DFT results

* monoclinic C10H16Cl2N4 (space group No. 15): r²SCAN bandgap (r2SCAN, SOC not included) 4.66 eV
* orthorhombic MoRhIr2 (space group No. 40): r²SCAN imaginary part of the dielectric constant due to interband transitions at 0.5 eV 72, imaginary part of the dielectric constant due to interband transitions at 0.75 eV 65, imaginary part of the dielectric constant due to interband transitions at 1 eV 47, imaginary part of the dielectric constant due to interband transitions at 1.25 eV 42, imaginary part of the dielectric constant due to interband transitions at 1.5 eV 40, imaginary part of the dielectric constant due to interband transitions at 2 eV 47
* monoclinic Rb3IBrF (space group No. 12): r²SCAN+rVV10 average Bader volume per Rb atom 28.8 Å³, average Bader volume per I atom 61.2 Å³, average Bader volume per Br atom 47.7 Å³, average Bader volume per F atom 20.7 Å³
* orthorhombic magnesium silicon phosphide (space group No. 33): r²SCAN shifted to the HSE06 gap theoretical excess of the optical onset over the energy gap 0.37 eV, threshold energy for direct absorption of 10 per micrometer 3.28 eV, absorption coefficient at 589 nm from direct transitions 0.00 per μm, theoretical maximum power conversion efficiency of a 0.5 μm thick solar cell from direct absorption 5.1 %
* orthorhombic Ca3Mg9Ag2 (space group No. 71): r²SCAN imaginary part of the dielectric constant due to interband transitions at 0.5 eV 98, imaginary part of the dielectric constant due to interband transitions at 0.75 eV 58, imaginary part of the dielectric constant due to interband transitions at 1 eV 33, imaginary part of the dielectric constant due to interband transitions at 1.25 eV 19, imaginary part of the dielectric constant due to interband transitions at 1.5 eV 11, imaginary part of the dielectric constant due to interband transitions at 2 eV 7.5
* NH4Li(H2PO4)2 (space group P21/c): r²SCAN+rVV10 absolute value of the nuclear quadrupole coupling constant of nitrogen 0.305 MHz, highest-frequency N NQR line 0.233 MHz
* orthorhombic Ir6Zn5Ge (space group No. 65): r²SCAN rigidity modulus 100 GPa, Young's modulus E 263 GPa, Poisson's ratio 0.31, volumetric mass density 15.8 g/cm^3, hydrostatic bulk modulus 236 GPa, Ranganathan–Ostoja-Starzewski anisotropy index 0.25
* monoclinic Cu3Ag (space group No. 12): r²SCAN L* value 86, color coordinate a* 1, CIE b* 10, CIE 1976 a,b chroma 10